r²SCAN ΔSCF on r²SCAN+rVV10 geometries gives a surface Ga atom (bonded to 4 O, and to N of the adsorbate; 1.7 Å below the adsorbate-free surface's top heavy atom) beside intact adsorbed ZrCp(NMe2)3 on bare a-InGaZnO4 surface (adsorbed at a surface density of 0.86 × 10¹⁴ per cm²) (remark: its lab check passed, but had no case like this; one small patch, and a learned potential made the glass; at best metastable, as a reacted form is lower) a core-level Ga 2p3/2 binding-energy shift (relative to the substrate's own line) of -0.22 eV, an initial-state part of the Ga 2p3/2 shift (relative to the substrate's own line) of -0.24 eV and a final-state (screening) part of the Ga 2p3/2 shift (relative to the substrate's own line) of 0.02 eV.